First-principles data

DFT-r2SCAN run on TaNb5 [Cmmm] finished: formation enthalpy = 0.00 eV/atom
DFT-r2SCAN run on Ta2NbOs [Fm-3m] finished: formation enthalpy = -0.36 eV/atom